DFT results

r2SCAN+D3(BJ) run on TaV2S5Se (space group P3m1) (remark: doubtful: the cells may be in different spin or electronic states, so their differences needn't come from the stated change) finished: density of states within about 0.2 eV of the Fermi energy = 0.285 states/eV per atom
optPBE-vdW run on yttrium hypocarbide (Y2C) (space group #63) finished: density of states within about 0.2 eV of the Fermi energy = 0.905 states/eV per atom, energy per atom referenced to the R-3m structure = 82.06 meV atom⁻¹
PBEsol run on AgSnBi (space group F-43m) finished: density of states within about 0.2 eV of the Fermi energy = 0.357 states/eV per atom, Fermi-surface average of vF = 6.219 10⁵ m/s, shear modulus (VRH average) = 7.89 GPa, Young's modulus (Voigt–Reuss–Hill average) = 22.75 GPa, elastic tensor component C11 = 86.95 GPa, elastic tensor component C12 = 53.84 GPa
r2SCAN+rVV10+SOC run on HfSeTe (space group C2/m) finished: density of states within about 0.2 eV of the Fermi energy = 0.083 states/eV per atom